Task: estimate the rev-vdW-DF2 result for the reaction Ru(Me-amd)2* → Ru(CH3NC(CH2)NCH3)(Me-amd)* + H* on Ru(10-11) (Me-amd: N,N'-dimethylacetamidinate).
Answer: r(C···H) of the scissile bond in the transition structure 1.42 Å, magnitude of the imaginary frequency at the transition state in the rigid-slab approximation 693 cm-1, net Bader charge of the adsorbate at the transition state -0.77 e and change in forward activation energy on including zero-point energy -0.13 eV